Calculated properties

Calculations on a nearest-neighbor La_Zr–Ti_Hf pair in ordered Hf₀.₅Zr₀.₅O₂ (Pc) (polar orthorhombic phase, Hf and Zr in alternate (001) planes, charge 0, spin 1/2, about C1 symmetry, nucleus: O with 1 O at 2.13 Å, 1 Hf at 2.14 Å, 2 Zr at 2.17 to 2.22 Å and 1 Ti at 2.59 Å, with the most spin) with HSE06 (remark: a lower, rearranged state exists) yield an isotropic ¹⁷O hyperfine coupling a of -68.1 MHz, an axial ¹⁷O hyperfine coupling b (A∥ = a + 2b) of -86.6 MHz, a quadrupole coupling eQVzz/h of ¹⁷O of -8.40 MHz, a field-gradient asymmetry η of 0.16, a net spin on the atom (in its Voronoi cell) of 0.533 electrons and a net s spin on the atom (in its PAW sphere) of 0.012 electrons.
Calculations on a Tc_Ti center in rutile (O₂Ti) (charge +1, spin 1, about C2 symmetry, nucleus: Ti with 6 O at 1.91 to 2.07 Å, 3.63 Å from the atom with the most spin, mean of 2 alike) with DD-PBE0 on HSE06 geometries yield a net spin on the atom (in its Voronoi cell) of 0.013 electrons.
Calculations on an In_Ta center in trigonal CTa₂ (P-3m1) with r²SCAN (remark: not checked against measurements) yield a solution energy (against bulk In and bulk Ta) of 3.26 eV.
With LAK on r2SCAN geometries, we obtain for an O atom (bonded to 4 Zn; 3.91 Å from the defect) at an O vacancy with one H 2.3 Å away (charge -1; as H on metal; the missing O was bonded to 1 In and 4 Zn; the metals nearest to the vacant site are Zn at 1.5 Å, Zn at 1.7 Å, Zn at 2.0 Å, Zn at 2.4 Å and In at 2.4 Å) in amorphous In-Zn-O with In:Zn = 1:5 (remark: such values missed their lab check; a learned potential made the glass; it may ionize in a larger cell; metals trap two of the electrons, and in HSE06 such forms are almost never as stable as charge +1) a quadrupole coupling C_Q of ¹⁷O of -1.87 MHz.
With HSE06 on r2SCAN geometries, we obtain for a Zn atom (bonded to 4 O; 3.04 Å from the defect) at an O vacancy holding two H (charge 0; as two H on metals; the missing O was bonded to 2 In and 2 Zn; nearest metals In at 2.1 Å, Zn at 2.2 Å, Zn at 2.4 Å, In at 2.8 Å and Zn at 3.0 Å) in amorphous In-Zn-O with In:Zn = 1:2 (remark: such values missed their lab check; a learned potential made the glass; includes a lasting rearrangement of the glass; the sign means little, as η is near 1) a quadrupole coupling C_Q of ⁶⁷Zn of -16.7 MHz.
With optB88-vdW//rev-vdW-DF2, we obtain for the reaction NiCp2* → Ni(Cp)* + (Cp)* on Ni/Si-terminated NiSi(111) precovered with 2.6 H per nm² (1.54 nm² cell) (remark: the same calculation in rev-vdW-DF2 missed its lab check on clean surfaces' barriers; DFT didn't follow the whole path) an activation barrier from the adsorbed reactant of 1.48 eV.
With HISS, we obtain for a nearest-neighbor O_C–Sc_Si pair in 4H-CSi (P6₃mc) (hk configuration, C(h) and Si(k) sites, total magnetic moment 0 μ_B for q = +1 and 1 μ_B for q = 0) (remark: the carrier changes its orbital on the way; from an extrapolated curve; such barriers missed their lab check, and real ones can be far lower) a classical capture barrier from the configuration-coordinate curves (electron capture at charge +1) of 0.03 eV, a Marcus capture barrier (electron capture at charge +1) of 0.02 eV and a Marcus capture barrier (hole capture at charge 0) of 0.50 eV.
Calculations on the ligand transfer Cl* + SiI(CH3)3 → I* + SiCl(CH3)3, which hands I to a top Hf atom (originally bonded to 4 O and 3 Cl) on chlorinated (-111) facet of m-HfO₂ carrying 9.2 Cl per square nanometre (1.31 nm² supercell) with r2SCAN+rVV10 (remark: not checked against measurements; a far lower form of the product probably exists; includes the strain of a crowded layer) yield a reaction energy (from the separated reactants to the separated products) of 0.15 eV and a reaction energy (from the separated reactants to the adsorbed products, before desorption) of 1.68 eV.
With r2SCAN+rVV10, we obtain for a single Sb adatom at an A step (with a square microfacet) of Cu(111) (remark: this method missed its lab check on barriers) a hopping barrier on the upper terrace of 0.052 eV, a hopping barrier along the step's foot of 0.343 eV, a barrier for descending the step by a hop, from its upper edge of 0.667 eV, a Ehrlich-Schwoebel barrier by a hop (descent saddle less terrace saddle) of 0.515 eV, a barrier for descending the step by exchange, from its upper edge of 0.140 eV and a Ehrlich-Schwoebel barrier by exchange (descent saddle less terrace saddle) of -0.013 eV.
With ωB97M-V/SMD//B3LYP-D4, we obtain for H₃O⁺-mediated Si–N hydrolysis in the SiN_x cluster model SiF₃-NHSiH₃ in aqueous acid (1 additional explicit water molecule(s), etchant 1 mol/L, associative pathway) (remark: this method missed its lab check; with so few waters the barrier may be far off; ωB97M-V's Si-N barriers are far below those from measured etch rates) a gas-phase electronic part of the Gibbs energy barrier at 25 °C of -92.0 kJ/mol, a continuum solvation part of the Gibbs energy barrier at 25 °C of 100.3 kJ/mol, a zero-point part of the Gibbs energy barrier at 25 °C of 8.1 kJ/mol, a thermal enthalpy part of the Gibbs energy barrier at 25 °C of 3.9 kJ/mol and an entropic (-TΔS) part of the Gibbs energy barrier at 25 °C of 34.4 kJ/mol.
Calculations on W on Ta's site in TaB2 (P6/mmm) with r²SCAN yield a Bader charge of W of 1.04 e, a magnetic moment of W of 0 μB, a relaxation volume of -0.5 Å³ and a shortest W-B distance of 2.34 Å.
With r2SCAN with HSE06 band edges, we obtain for Ca on Pb's site in tetragonal PbTiO3 (P4mm) (in the growth that favours it most, with chemical potentials relative to the elements of -4.49 eV for Ca and 0 eV for Pb) (remark: not checked against measurements) a formation energy with Fermi level at valence band top (charge 0) of 0.20 eV and a formation energy with Fermi level in mid gap of 0.20 eV.